Simulation summary

Q: What does r2SCAN+U give for monoclinic FeSnP<sub>2</sub>O<sub>8</sub> (P2<sub>1</sub>/m)?
A: The iron phonon band centre is 192 cm⁻¹, the tin phonon band centre is 204 cm⁻¹, the phosphorus phonon band centre is 639 cm⁻¹ and the oxygen phonon band centre is 519 cm⁻¹.

Q: What does DFT (r2SCAN) give for orthorhombic calcium thioaluminate (Pnma)?
A: The calcium phonon band centre is 182 cm⁻¹, the aluminum phonon band centre is 297 cm⁻¹ and the sulfur phonon band centre is 252 cm⁻¹.

Q: What does r2SCAN+U+rVV10 give for hexagonal V<sub>2</sub>Cs<sub>3</sub>Cl<sub>9</sub> (P6<sub>3</sub>/mmc)?
A: The cesium phonon band centre is 57 cm⁻¹, the vanadium phonon band centre is 233 cm⁻¹ and the chlorine phonon band centre is 166 cm⁻¹.

Task: estimate the DFT (r2SCAN) result for orthorhombic OsGd<sub>3</sub>O<sub>7</sub> (Amm2).
Answer: gadolinium phonon band centre 128 cm⁻¹, osmium phonon band centre 196 cm⁻¹ and oxygen phonon band centre 412 cm⁻¹

Task: estimate the DFT (r2SCAN) result for tetragonal NbBaO<sub>2</sub>N (P4mm).
Answer: barium phonon band centre 107 cm⁻¹, niobium phonon band centre 248 cm⁻¹, oxygen phonon band centre 379 cm⁻¹ and nitrogen phonon band centre 489 cm⁻¹

Task: estimate the DFT (r2SCAN) result for monoclinic europium(III) oxide.
Answer: first moment of the normalized phonon density of states 259 cm⁻¹, Debye characteristic temperature from the first moment of the phonon spectrum 498 K, largest gap in the phonon spectrum 0 cm⁻¹, zero-point energy 48.2 meV atom⁻¹ and c<sub>v</sub> at 298 K 0.304 J g⁻¹ K⁻¹

Task: estimate the r2SCAN+U result for rhombohedral FeAlB<sub>2</sub>O<sub>6</sub> (R-3).
Answer: iron phonon band centre 245 cm⁻¹, aluminum phonon band centre 401 cm⁻¹, boron phonon band centre 904 cm⁻¹ and oxygen phonon band centre 554 cm⁻¹

Task: estimate the r2SCAN+rVV10 result for hexagonal indium monotelluride (P-6m2).
Answer: indium phonon band centre 113 cm⁻¹ and tellurium phonon band centre 100 cm⁻¹

Task: estimate the DFT (r2SCAN) result for K4Ru(NO2)6 (R-3).
Answer: potassium phonon band centre 113 cm⁻¹, ruthenium phonon band centre 236 cm⁻¹, nitrogen phonon band centre 809 cm⁻¹ and oxygen phonon band centre 439 cm⁻¹

Task: estimate the r2SCAN+rVV10 result for trigonal ordered W<sub>0.5</sub>Mo<sub>0.5</sub>Te<sub>0.5</sub>Se<sub>0.5</sub>S (P3m1).
Answer: tungsten phonon band centre 157 cm⁻¹, molybdenum phonon band centre 229 cm⁻¹, tellurium phonon band centre 155 cm⁻¹, selenium phonon band centre 192 cm⁻¹ and sulfur phonon band centre 312 cm⁻¹

Q: What does DFT (r2SCAN) give for tetragonal FeScC<sub>2</sub> (P4/nmm)?
A: The scandium phonon band centre is 246 cm⁻¹, the iron phonon band centre is 251 cm⁻¹ and the carbon phonon band centre is 564 cm⁻¹.

Q: What does DFT (r2SCAN) give for orthorhombic CuCaO<sub>2</sub> (Cmcm)?
A: The calcium phonon band centre is 217 cm⁻¹, the copper phonon band centre is 230 cm⁻¹ and the oxygen phonon band centre is 386 cm⁻¹.

Q: What does r2SCAN+U give for NiFeO(PO4) (Pnma)?
A: The nickel phonon band centre is 218 cm⁻¹, the iron phonon band centre is 255 cm⁻¹, the phosphorus phonon band centre is 648 cm⁻¹ and the oxygen phonon band centre is 505 cm⁻¹.

Task: estimate the DFT (r2SCAN) result for tetragonal CuYOSe (P4/nmm).
Answer: yttrium phonon band centre 175 cm⁻¹, copper phonon band centre 91 cm⁻¹, oxygen phonon band centre 434 cm⁻¹ and selenium phonon band centre 140 cm⁻¹

Q: What does DFT (r2SCAN) give for Fe2Ni (Cmcm)?
A: The iron phonon band centre is 217 cm⁻¹ and the nickel phonon band centre is 193 cm⁻¹.

Q: What does r2SCAN+U give for orthorhombic Ni<sub>2</sub>Ca<sub>3</sub>O<sub>7</sub> (Cmc2<sub>1</sub>)?
A: The calcium phonon band centre is 216 cm⁻¹, the nickel phonon band centre is 302 cm⁻¹ and the oxygen phonon band centre is 381 cm⁻¹.